First-principles data

## strontium pyroniobate [Cmc2₁, #36], -1.6% uniaxial deformation along [001]
r2SCAN meta-GGA results
electron effective mass: 0.99 electron masses

## ScAgSe₂ [P3̄m1, #164], ε_biax = +2.25% in the (101̄0) plane, all other strains zero
AM05 results
remark: doubtful
electron effective mass: 0.51 electron masses

## calcium metaniobate [P4/mmm, #123]
GGA-PBEsol results
remark: doubtful
electron effective mass: 0.39 electron masses

## CS14 [R-3m], at 0.5 GPa
HSE06+D3 results
electron effective mass: 0.60 electron masses

## Hf₃SnO₈ [R3̄m, #166], at 15 gigapascals
GGA-PBEsol results
remark: doubtful: two programs disagree under PBEsol
electron effective mass: 0.97 electron masses

## Al₂GeS [I4̄2d, #122], at 2 gigapascals
r2SCAN meta-GGA results
electron effective mass: 0.31 electron masses

## BeCd5Se6 [P3m1]
HSE06 hybrid DFT results
electron effective mass: 0.13 electron masses

## ZnHgSSe [P3m1, #156], -1.5% biaxial strain parallel to (101̄0)
vdW-DF-C09 results
electron effective mass: 0.06 electron masses